Computed values

LaTeCl (space group Pnma); r2SCAN+rVV10; elongation of the Wulff polyhedron: 1; Wulff shape flatness: 1.07; fraction of the Wulff shape covered by the predominant {hkl} family: 24 %; ⟨γ⟩_Wulff: 0.65 J/m2; 5 nm particle formation energy: -2.223 eV/atom; particle sphericity from the Wulff construction: 0.949
(01-18) Hf5Tl2C3 surface (space group R-3m); DFT (r2SCAN); work function φ: 3.51 eV
LaCrOS2 (space group Pnma), (001) surface; HSE06, as a correction to r2SCAN+rVV10; ionisation energy calculated with HSE06: 5.03 eV; HSE06 electron affinity of the most stable surface: 2.96 eV
V3AsTe3 (space group P63/m); DFT (r2SCAN); formation energy per atom: -0.56 eV/atom
ZnCN2 (space group I-42d); a learned potential, on slabs that it relaxed and DFT didn't; ⟨γ⟩_Wulff (MLIP-relaxed slabs, not DFT-relaxed): 0.63 J/m2; area fraction of the dominant facet family in the Wulff shape (MLIP-relaxed slabs, no DFT relaxation): 72 %; flatness of the Wulff construction from slabs optimized with a machine-learned interatomic potential and not with DFT: 1; equilibrium crystal shape (ECS) elongation from MLFF-relaxed slabs without DFT relaxation: 2.156; Wulff shape sphericity (MLIP-relaxed slabs, no DFT relaxation): 0.81
verneite (Na2Ca3Al2F14); r2SCAN+rVV10; net magnetization: 0.00 μ_B/atom
(1 1 4) YCu6Si2 surface (space group I4/mmm), slab: large; RPBE; RPBE-calculated hydrogen adsorption energy ΔE_H*: -0.286 eV
Ca3Pd3Hg (space group Cmcm); DFT (r2SCAN); shear modulus of elasticity: 21 GPa; modulus of elasticity: 57 GPa